Computed values

formula; symmetry; case; theory; remark; result
CaPtRuSi₂; I4̄m2; point defect Al_Si, site fraction 1/10; HSE06; -; electronic density of states near the Fermi level (within about 0.4 eV) 0.271 states/eV per atom
Hf₃Ru₄Zr; Pmmm; point defect Vac_Hf⁰ (site 2 of 2), 32-atom host supercell; r2SCAN+D3(BJ); -; electronic density of states near the Fermi level (within about 0.4 eV) 0.280 states/eV per atom
NbPd₂; Immm; point defect Mn_Pd, 10% Mn substitution; PBEsol; -; "electronic density of states near the Fermi level (within about 0.4 eV) 0.707 states/eV per atom; spin polarization P close to the Fermi level -11.55 %; total spin moment per cell 3.314 μB; max. atomic spin moment m_s 3.260 μB"
In₅PtZr; P4/mmm; point defect Vac_In⁰ (11-fold site), 28-atom host supercell; HSE06; -; electronic density of states near the Fermi level (within about 0.4 eV) 0.332 states/eV per atom
MgSnZr₆; P6̄m2; point defect Hf_Zr (site 1 of 2), site fraction 1/18; HSE06; -; electronic density of states near the Fermi level (within about 0.4 eV) 0.599 states/eV per atom
PtNi2CuAl4; P4mm; -; r²SCAN; -; electronic density of states near the Fermi level (within about 0.4 eV) 0.330 states/eV per atom
purple plague (Al₂Au); -; point defect Re_Au, site fraction 1/16; r2SCAN+SOC; doubtful; electronic density of states near the Fermi level (within about 0.4 eV) 0.346 states/eV per atom
ZrPtSi2; Cmcm; -; PBEsol; -; electronic density of states near the Fermi level (within about 0.4 eV) 0.253 states/eV per atom
AgAlCu₂; Pm; point defect Au_Ag (next to 2 Ag, 5 Al and 5 Cu), 25% Au substitution; rSCAN; -; electronic density of states near the Fermi level (within about 0.4 eV) 0.255 states/eV per atom
S₂SnTe₂Zr; P3m1; point defect Ga_Sn (next to 6 S), site fraction 1/8; r2SCAN+D3(BJ); -; electronic density of states near the Fermi level (within about 0.4 eV) 0.275 states/eV per atom
C₃Ga₂N₃V₈; P3̄m1; point defect B_C (site 1 of 2), 16.7% B substitution; r²SCAN; -; electronic density of states near the Fermi level (within about 0.4 eV) 0.606 states/eV per atom
AgCu₂Se₄Sn; I4̄2m; point defect Sn_Se⁰, 32-atom host supercell; r2SCAN+rVV10; -; electronic density of states near the Fermi level (within about 0.4 eV) 0.375 states/eV per atom
YbCuAl2; C2/m; neutral Al-on-Yb antisite (20-fold site), 36-atom cell; TM; -; electronic density of states near the Fermi level (within about 0.4 eV) 0.402 states/eV per atom
NTa₂; P3̄1m; -; PBEsol; -; electronic density of states near the Fermi level (within about 0.4 eV) 0.374 states/eV per atom
Ca₂NPdRh; P4/mmm; point defect C_N, site fraction 1/6; HSE06; -; electronic density of states near the Fermi level (within about 0.4 eV) 0.327 states/eV per atom
C₃Cu₂S₃; P1̄; point defect Si_C (site 3 of 3), 8.33% Si substitution; vdW-DF3-opt2; -; electronic density of states near the Fermi level (within about 0.4 eV) 0.229 states/eV per atom
1T-S₂Ta; P3̄m1; point defect Zn_Ta, 5.56% Zn substitution; HSE06+D3(BJ); doubtful: the cells may differ in a second way, such as a distortion that only some of them made, so their differences needn't come from the stated change; electronic density of states near the Fermi level (within about 0.4 eV) 0.303 states/eV per atom
O₂Pb; Pnma; point defect Cd_Pb, 25% Cd substitution; r2SCAN+rVV10; -; electronic density of states near the Fermi level (within about 0.4 eV) 0.771 states/eV per atom
Ge₇Si₂Sn₅; R3m; -; LDA; -; electronic density of states near the Fermi level (within about 0.4 eV) 0.121 states/eV per atom
monoclinic barium yttrium manganese sulfide BaYMnS4; P21/m; neutral Y-on-Mn antisite defect, calculated in a cell of 28 atoms; r2SCAN+rVV10; -; "electronic density of states near the Fermi level (within about 0.4 eV) 0.111 states/eV per atom; spin polarization P close to the Fermi level 97.60 %; total spin moment per cell 12 μB; max. atomic spin moment m_s 3.433 μB"
Ge₂Si₅Sn₃; Imm2; point defect P_Ge (next to 4 Sn), site fraction 1/6; PBEsol; -; electronic density of states near the Fermi level (within about 0.4 eV) 0.208 states/eV per atom
In₂Te; P3̄m1; -; LDA (VWN); doubtful; electronic density of states near the Fermi level (within about 0.4 eV) 0.282 states/eV per atom
Al₃Au₂Hf₂IrZr; Amm2; -; rev-vdW-DF2; -; electronic density of states near the Fermi level (within about 0.4 eV) 0.567 states/eV per atom
CuTa₂; Fmmm; -; BEEF-vdW; -; electronic density of states near the Fermi level (within about 0.4 eV) 0.778 states/eV per atom